Within r2SCAN meta-GGA, TaNbIr2Ge2 (space group Pm, #6) is found to have an E(VB) − E(VB−1) of 0.00 eV.